Simulation summary

We ran PBEsol on Ta3Ni [Pm-3n] and found that its Poisson's ratio νH in the Hill approximation is 0.296, its longitudinal sound velocity vl (polycrystalline) is 4.768 km s⁻¹, its aggregate shear-wave velocity VS is 2.564 km s⁻¹ and its θD from the mean sound velocity is 338.4 K.

When cubic Cr₂Rh [Fd-3m] is calculated with PBEsol, the Poisson's ratio νH in the Hill approximation is 0.305, the longitudinal sound velocity vl (polycrystalline) is 6.792 km s⁻¹, the aggregate shear-wave velocity VS is 3.596 km s⁻¹ and the θD from the mean sound velocity is 523.3 K.

When WPd2 [Immm] is calculated with PBEsol, the Poisson's ratio νH in the Hill approximation is 0.304, the longitudinal sound velocity vl (polycrystalline) is 5.374 km s⁻¹, the aggregate shear-wave velocity VS is 2.852 km s⁻¹ and the θD from the mean sound velocity is 388.2 K.

We ran PBEsol on Co2PdPt5 [I4/mmm] and found that its Poisson's ratio νH in the Hill approximation is 0.323, its longitudinal sound velocity vl (polycrystalline) is 4.706 km s⁻¹, its aggregate shear-wave velocity VS is 2.406 km s⁻¹ and its θD from the mean sound velocity is 333.1 K.

When cubic Zr₄GaN₃ [Pm-3m] is calculated with HSE06, the Poisson's ratio νH in the Hill approximation is 0.246, the longitudinal sound velocity vl (polycrystalline) is 7.143 km s⁻¹, the aggregate shear-wave velocity VS is 4.147 km s⁻¹ and the θD from the mean sound velocity is 569.2 K.

When L12 TiIr3 [Pm-3m] is calculated with PBEsol, the Poisson's ratio νH in the Hill approximation is 0.264, the longitudinal sound velocity vl (polycrystalline) is 5.585 km s⁻¹, the aggregate shear-wave velocity VS is 3.163 km s⁻¹ and the θD from the mean sound velocity is 433.5 K.

When cubic Mg₃Ca [Pm-3m] is calculated with PBEsol, the Poisson's ratio νH in the Hill approximation is 0.266, the longitudinal sound velocity vl (polycrystalline) is 5.503 km s⁻¹, the aggregate shear-wave velocity VS is 3.108 km s⁻¹ and the θD from the mean sound velocity is 345.6 K.

When orthorhombic MgScInGa [Pmmm] is calculated with PBEsol, the Poisson's ratio νH in the Hill approximation is 0.208, the longitudinal sound velocity vl (polycrystalline) is 4.998 km s⁻¹, the aggregate shear-wave velocity VS is 3.036 km s⁻¹ and the θD from the mean sound velocity is 371.2 K.

When HfAg [Pmma] is calculated with PBEsol, the Poisson's ratio νH in the Hill approximation is 0.373, the longitudinal sound velocity vl (polycrystalline) is 3.685 km s⁻¹, the aggregate shear-wave velocity VS is 1.660 km s⁻¹ and the θD from the mean sound velocity is 209.9 K.

When cubic Sr₂PtPd [Fm-3m] is calculated with PBEsol, the Poisson's ratio νH in the Hill approximation is 0.314, the longitudinal sound velocity vl (polycrystalline) is 3.321 km s⁻¹, the aggregate shear-wave velocity VS is 1.730 km s⁻¹ and the θD from the mean sound velocity is 199.9 K.

We ran LDA on CdTe and found that its Poisson's ratio νH in the Hill approximation is 0.353, its longitudinal sound velocity vl (polycrystalline) is 3.319 km s⁻¹, its aggregate shear-wave velocity VS is 1.580 km s⁻¹ and its θD from the mean sound velocity is 164.8 K. Experiment gives it a Poisson's ratio of 0.41 (zincblende), a longitudinal speed of sound of 3.4 km/s (zincblende, 300 K), a transverse speed of sound of 1.7 km/s (zincblende, 300 K) and a Debye temperature of 160 K (cubic).

We ran PBEsol on tetragonal AlSbO₄ [I-4] (remark: doubtful: two programs disagree under PBEsol) and found that its Poisson's ratio νH in the Hill approximation is 0.219.